ilmenite CdSnO<sub>3</sub>, carbon atom occupying an oxygen lattice site, substituted fraction x = 1/24
functional: PBEsol
substitution energy E<sub>sub</sub>: 7.64 eV